First-principles data

* Nb₅TaZr₂N₅ (Pmm2), Sb at the Nb position (site 4 of 5), 1 of 10 replaced: r²SCAN lattice constant a 4.390 Å, lattice constant b 4.576 Å, lattice constant c 8.754 Å, mean distance from the doped site to its 4 nearest neighbours 2.465 Å, change in volume per atom 2.745 %
* Ge₇Si (R3), In at the Si position, 1 of 4 replaced: GGA-PBEsol lattice constant a 9.839 Å, lattice constant c 5.957 Å, mean distance from the doped site to its 4 nearest neighbours 2.672 Å, change in volume per atom 1.215 %